First-principles data

## CaTi₂N₃ in #164, (101̄2) surface
DFT (r2SCAN) results
r2SCAN molecular adsorption energy of CH₄: -0.15 eV

## TiCd in #129
DFT (PBEsol) results
calculated energy band gap: 0.0 eV

## Zn₂SnSiP₄ in #82, aluminum in an interstitial position (Alᵢ)
the study of a defect (r2SCAN, against HSE06's band edges) results
ΔHf of the defect at EF = E_VBM + Eg/2 in its most favorable growth limit: 3.83 eV
interstitial formation energy at mid-gap (elemental reference): 2.82 eV

## petedunnite (CaZnSi₂O₆) in #15
hybrid DFT (HSE06) results
Nv*K* (electrons, HSE06): 1
smallest principal electron effective mass (HSE06): 0.41 mₑ
HSE06 conduction-band effective mass in the heavy-mass direction: 0.44 mₑ
minimum vertical separation between the two lowest conduction bands near the CBM (HSE06): 2.48 eV
assured electron complexity factor (HSE06): 1
assured DOS mass md* for electrons from HSE06: 0.42 mₑ